Computed values

crystal  functional  remark  migration barrier of the Nb_Ru–V_Ru complex in the [1-100] direction [eV]  migration barrier of the Nb_Ru–V_Ru complex in the [11-2-6] direction [eV]
Nb diffusion along the (11-21)[1-100] symmetric tilt grain boundary in hcp Ru  RPBE  the same calculation in r2SCAN missed its lab check  1.45  1.45